Calculated properties

Task: estimate the DFT-PBEsol result for GaAlAsSb (R3m) ((10-10) biaxial strain, ε = -1%).
Answer: frequency of the lowest Γ-point optical mode (negative values denote imaginary frequencies) 50.04 cm^-1

Task: estimate the GLLB-SC result for fluorite-type MgF2 (Fm-3m).
Answer: conduction-band effective mass 0.58 m_0

Q: What does rev-vdW-DF2 give for VCl3 (R-3) (on the lattice of CrCl3)?
A: The net magnetization is 0.50 μ_B/atom.

Task: estimate the DFT-PBEsol result for LaGe2TaO6 (P4/mmm).
Answer: formation energy per atom -1.58 eV per atom